DFT-HSE06 run on Mo2CoNi2Si4 (space group P3m1) finished: density of states within about 0.2 eV of the Fermi level = 0.310 states/eV per atom
r2SCAN-L run on Ca₂Au₄AgSn₃ (space group P-4m2) finished: density of states within about 0.2 eV of the Fermi level = 0.432 states/eV per atom
LAK run on Nb2TaSiGe5 (space group C2) finished: density of states within about 0.2 eV of the Fermi level = 0.344 states/eV per atom
DFT-r2SCAN run on ordered Hf₀.₅Ti₀.₅Si₂ (space group F222), +1.2% biaxial strain parallel to (001) finished: density of states within about 0.2 eV of the Fermi level = 0.329 states/eV per atom, mean in-plane stress, positive in tension = 3.555 GPa
DFT-HSE06 run on Zr₄Pt₂NiPd (space group Pm), +1.6% biaxial strain parallel to (001) finished: density of states within about 0.2 eV of the Fermi level = 0.476 states/eV per atom, energy relative to the unstrained cell = 4.402 meV/atom, mean in-plane stress, positive in tension = 2.501 GPa
DFT-PBEsol run on YSc2SiC (space group P4/mmm) finished: density of states within about 0.2 eV of the Fermi level = 0.448 states/eV per atom, shear modulus (Hill average) = 81.63 GPa, Young's modulus (Hill average) = 194.8 GPa, elastic constant C11 = 250.6 GPa, elastic constant C12 = 44.61 GPa, elastic constant C13 = 31.43 GPa
rev-vdW-DF2 run on Y₂Pt₅Si₂ (space group P4/mmm) (remark: doubtful) finished: density of states within about 0.2 eV of the Fermi level = 0.375 states/eV per atom
DFT-PBEsol run on LaNi₂In (space group R-3m) finished: density of states within about 0.2 eV of the Fermi level = 0.737 states/eV per atom, mean Fermi velocity = 3.955 10⁵ m/s, energy relative to the Pmma structure = 66.10 meV/atom
DFT-r2SCAN run on Nb5MoCo4 (space group P4/mmm) (remark: doubtful: a missing or small moment may come from starting with too little spin, or none) finished: density of states within about 0.2 eV of the Fermi level = 1.061 states/eV per atom
DFT (LDA) run on Zr2Zn3Al3 (space group Pmmm), -0.75% biaxial strain in the (100) plane finished: density of states within about 0.2 eV of the Fermi level = 0.297 states/eV per atom
r2SCAN+D3(BJ) run on Zr₃S₅Te (space group P3m1) finished: density of states within about 0.2 eV of the Fermi level = 0.199 states/eV per atom
WC run on TiRu₇ (space group Fm-3m) finished: density of states within about 0.2 eV of the Fermi level = 1.096 states/eV per atom
DFT-r2SCAN run on Nb₆Cr₂Sn (space group Imm2), +1.5% biaxial strain parallel to (001) finished: density of states within about 0.2 eV of the Fermi level = 0.988 states/eV per atom, energy relative to the unstrained cell = 5.814 meV/atom, mean in-plane stress, positive in tension = 3.896 GPa
DFT-r2SCAN run on Ti2IrRh5 (space group I4/mmm) finished: density of states within about 0.2 eV of the Fermi level = 0.857 states/eV per atom
vdW-DF2 run on Ni₃Si₄ (space group C2/m) finished: density of states within about 0.2 eV of the Fermi level = 0.338 states/eV per atom
optB86b-vdW run on HgTe (space group P6₃/mmc), at 1 GPa finished: density of states within about 0.2 eV of the Fermi level = 0.547 states/eV per atom
DFT-r2SCAN run on B2 MnPd (space group Pm-3m), -3% biaxial strain in the (111) plane, other dimensions held (remark: not the ground state) finished: density of states within about 0.2 eV of the Fermi level = 0.487 states/eV per atom, spin polarisation near the Fermi level = -46.86 %, largest spin moment on one atom = 4.084 μB, energy relative to the unstrained cell = 30.64 meV/atom, mean in-plane stress, positive in tension = -12.03 GPa; vs experiment: unstrained MnPd (CuAuI type, P4/mmm): ordered moment 4.4 μB (for Mn, 298 K, neutron diffraction)
DFT-PBEsol run on Ni7Pt (space group P4/mmm), on the lattice of Fe7Pt finished: density of states within about 0.2 eV of the Fermi level = 1.806 states/eV per atom, spin polarisation near the Fermi level = -63.94 %, largest spin moment on one atom = 0.658 μB
r2SCAN+SOC run on ordered Hf₂.₅Zr₀.₅ZnO (space group Amm2), at 8 GPa finished: density of states within about 0.2 eV of the Fermi level = 0.556 states/eV per atom
DFT-PBEsol run on TaW₇ (space group C2/m) finished: density of states within about 0.2 eV of the Fermi level = 0.390 states/eV per atom
DFT-PBEsol run on Ir₂Rh₃Ag (space group P3m1), [0001] axis strained uniaxially by -1.5% finished: density of states within about 0.2 eV of the Fermi level = 1.201 states/eV per atom, energy relative to the unstrained cell = 3.333 meV/atom, uniaxial stress, positive in tension = -5.115 GPa
DFT-r2SCAN run on TiNb₂Mo₃ (space group Cmmm), +0.75% biaxial strain parallel to (010) finished: density of states within about 0.2 eV of the Fermi level = 1.041 states/eV per atom, energy relative to the unstrained cell = 0.757 meV/atom, mean in-plane stress, positive in tension = 1.170 GPa
DFT (LDA) run on CuPtNi₂Al₂ (space group Amm2), under uniaxial strain of +1.6% in the [001] direction, other dimensions fixed finished: density of states within about 0.2 eV of the Fermi level = 0.448 states/eV per atom
AM05 run on In (space group I4/mmm), under uniaxial strain of +3% in the [001] direction, other dimensions fixed finished: density of states within about 0.2 eV of the Fermi level = 0.441 states/eV per atom, mean Fermi velocity = 15.13 10⁵ m/s
AM05 run on Ti₂AlC MAX phase, +1.5% biaxial strain parallel to (10-10) finished: density of states within about 0.2 eV of the Fermi level = 0.352 states/eV per atom
TM run on Pt₃Mg (space group I4/mmm) finished: density of states within about 0.2 eV of the Fermi level = 1.111 states/eV per atom, mean Fermi velocity = 2.543 10⁵ m/s
DFT-HSE06 run on Cu₂GeTe₃ (space group Imm2), [001] axis strained uniaxially by +1% finished: density of states within about 0.2 eV of the Fermi level = 0.067 states/eV per atom
TPSS run on MoS₂ (space group P6₃mc), cell parameters taken from VS₂ finished: density of states within about 0.2 eV of the Fermi level = 0.380 states/eV per atom
DFT-r2SCAN run on MgTlO6Cl (space group P312) finished: density of states within about 0.2 eV of the Fermi level = 0.455 states/eV per atom, shear modulus (Hill average) = 37.33 GPa, Young's modulus (Hill average) = 101.9 GPa, elastic constant C11 = 236.3 GPa, elastic constant C12 = 115.0 GPa, elastic constant C13 = 63.34 GPa
TASK run on AgSe (space group I4/m), under uniaxial strain of +2.4% in the [001] direction, other dimensions fixed finished: density of states within about 0.2 eV of the Fermi level = 0.335 states/eV per atom
DFT-PBEsol run on Ru2IrCo3Ni2 (space group Pmmm) finished: density of states within about 0.2 eV of the Fermi level = 1.229 states/eV per atom, spin polarisation near the Fermi level = -10.84 %, largest spin moment on one atom = 1.547 μB
DFT-r2SCAN run on Sc₂SbSe (space group R-3m), -3.6% biaxial strain parallel to (11-20) finished: density of states within about 0.2 eV of the Fermi level = 0.463 states/eV per atom, mean Fermi velocity = 5.126 10⁵ m/s, energy relative to the unstrained cell = 30.24 meV/atom, mean in-plane stress, positive in tension = -6.255 GPa